- Cu₂MgHfS₄ (space group P-3m1): MACE-MPA-0 (machine-learned potential) (remark: without LO-TO splitting) highest-frequency Γ mode without LO–TO splitting 459 cm⁻¹
- In₇NP₃As₃ (space group Imm2): SevenNet-l3i5+D3(BJ) (machine-learned potential) (remark: without LO-TO splitting) highest-frequency Γ mode without LO–TO splitting 384 cm⁻¹
- rutile SnO₂, +1.2% biaxial strain in the (110) plane: PBE (remark: without LO-TO splitting) highest-frequency Γ mode without LO–TO splitting 665 cm⁻¹; vs measured: unstrained SnO2 (rutile, P42/mnm): highest zone-centre phonon = 782 cm⁻¹ (single crystal, B2g, Raman active)
- BaCaO2 (space group P-6m2): PBE (remark: without LO-TO splitting) highest-frequency Γ mode without LO–TO splitting 456 cm⁻¹